1. amorphous InGaZnO4 (cooled at 3 K/ps), In atom (neighbours O at 2.04, 2.11, 2.20 and 2.27 Å; nearest metal In at 3.09 Å; 2.08 Å from the defect) with the most spin in its sphere at an O vacancy (charge +1; the missing O was bonded to 3 In; nearest metals In at 2.1 Å, In at 2.2 Å, In at 2.3 Å, Zn at 2.9 Å and Ga at 3.4 Å): HSE06 on r2SCAN geometries (remark: not checked against measurements; a learned potential made the glass; this method's Ga and In couplings were 30 to 70% too small in two measured radicals; the isotropic part lacks core polarization; this form is never the stable one in HSE06) ¹¹⁵In Fermi contact hyperfine coupling 2753 MHz, A_min(¹¹⁵In) (hyperfine principal value of smallest magnitude) 2695 MHz, ¹¹⁵In hyperfine coupling tensor principal component (intermediate in magnitude) 2698 MHz, principal value of A(¹¹⁵In) with the largest magnitude 2865 MHz